Simulation summary

intermetallic Li2Mn5Ga5 (P-3m1) | r2SCAN | formation energy: -0.22 eV per atom
radium erbium oxide (Ra3Er4O9) (R-3) | r2SCAN | formation energy: -3.48 eV per atom
cesium bismuth gallium oxide (Cs2Bi2Ga2O7) (P-3m1) | r2SCAN | formation energy: -1.74 eV per atom
intermetallic LuPdPb (P-62m) | r2SCAN | formation energy: -0.73 eV per atom
Sr3Mg3Sb4 (I-43d) | r2SCAN | formation energy: -0.76 eV per atom
LiPaO3 (R-3) | r2SCAN | formation energy: -3.21 eV per atom
Ba3 Br2 Fe4 O8 (R-3) | PBE | formation energy: -1.93 eV per atom
potassium sodium gold oxide (KNa2AuO2) (Pnnm) | r2SCAN+rVV10 | formation energy: -1.22 eV per atom